Computed values

We ran r2SCAN+rVV10 on F on the O sublattice at the 180° domain boundary on (010) in polar orthorhombic HfO2 (Pca2_1, No. 29) (reversal of the tetragonal pattern with no offset of the polar layers, giving a local Pbca motif, +1 charge state, defect at (0.25, 0.75, 0.25) referred to the nonpolar parent lattice, oxygen site with 3-fold coordination, wall coverage of one defect per 53 Å²) and found that its min. F bond length (most stable DW site) is 2.14 Å, its net Bader charge of F at its preferred position at the wall is -0.82 e, its shortest F bond length in the preferred domain is 2.14 Å and its Bader charge of F in its preferred domain is -0.82 e.